Calculated properties

[r²SCAN] an extra Ir atom in amorphous Si4O5N2, charge -1, mean over cells' lowest sites (remark: this method missed its lab check; a learned potential made the glass): nearest-neighbour distance from Ir = 1.99 Å
[r²SCAN] Ir_i in amorphous Sc2O3, q = +1, ensemble mean over amorphous models, lowest-energy site in each (remark: this method missed its lab check; a learned potential made the glass): nearest-neighbour distance from Ir = 2.00 Å